Calculations on Li_Al in wurtzite AlN (P6_3mc, no. 186) (charge 0, spin 1, about Cs symmetry, nucleus: N with 4 Al at 1.89 Å, 2.9 Å from the atom with the most spin, mean of 5 alike) with hybrid DFT (HSE06) yield a p-orbital spin population in the atom's PAW sphere of 0.033 electrons.